Computed values

Compound	Space group	System	Method	Remark	Result
Ti2NbAl9	Immm	(001) surface, 17.2 Å film	hybrid DFT (HSE06)	-	WF 4.45 eV
SrIr	Pnma	-	DFT (r2SCAN)	-	mass per unit volume 8.328 g/cm^3; mean nearest-neighbour (NN) spacing 2.730 Å; unit-cell edge length a 8.657 Å; b 4.541 Å; c lattice constant 5.678 Å; Sr–neighbour distance averaged over the 13 closest atoms 3.580 Å
CoAgCu (100) surface	C2/m	film thickness 11.9 Å	hybrid DFT (HSE06)	doubtful: it includes the strain energy of another functional's geometry	surface energy per unit area 0.97 J m-2
CaLa2HfO6	R3	Bi-on-Hf substitution, substitution level 1/4	DFT (r2SCAN)	-	total spin moment m_s of the cell 1 μB; largest single-site spin moment (m_max) 0.167 μB
Pd6Ag2B (111) surface	Fm-3m	film thickness 18.5 Å	DFT (r2SCAN)	doubtful	N(E) within ~0.2 eV of E_F 0.430 states/eV per atom
In2Ga5As6Sb	R3m	neutral antisite Ga on the As sublattice (site 4 of 6), relative to the pure elements, supercell of 42 atoms	SevenNet-l3i5 (machine-learned potential)	-	E_f 1.27 eV
BSe	R3m	freestanding sheet, 1-layer	HSE06+D3	-	cleavage energy E_cl 0.22 J m-2
Zr3Ti2Ag	P4/mmm	-	MACE-MPA-0 (machine-learned potential)	-	Voigt–Reuss–Hill shear modulus 31.13 GPa; E_VRH 84.66 GPa; C11 151.0 GPa; C12 57.98 GPa; C13 93.54 GPa; C33 114.4 GPa
Y4PdZn2Al	R-3m	-	hybrid DFT (HSE06)	-	computed band gap E_g 0.00 eV
Au2Cu (010) surface	Pnma	film thickness 8.0 Å	DFT-PBEsol	-	N(E) within ~0.2 eV of E_F 0.361 states/eV per atom
Cd4HgSe5 (100) surface	I-4m2	film thickness 8.6 Å	DFT (LDA)	-	computed band gap E_g 1.00 eV
RuSn2	I4/mcm	Pd-on-Ru substitution, substitution level 1/8	DFT-PBEsol	-	N(E) within ~0.4 eV of E_F 0.580 states/eV per atom
CsRbPdH4	I-4m2	-	HISS	doubtful	orientationally averaged effective hole mass (harmonic average) 7.954 mₑ
ScBi2SbSe6	-	As substituting for Se (site 2 of 6) in a sheet, 1 in 24	DFT (LDA)	doubtful	total spin moment m_s of the cell 0.067 μB; largest single-site spin moment (m_max) 0.004 μB
La2MoO6	I4_1/acd	P-on-O substitution (4-fold site), substitution level 1/24	DFT (LDA)	doubtful: it includes the strain energy of another functional's geometry	substitution energy 8.01 eV
KRbAg2O4	Amm2	-	DD-r2SCANH	-	computed band gap E_g 3.54 eV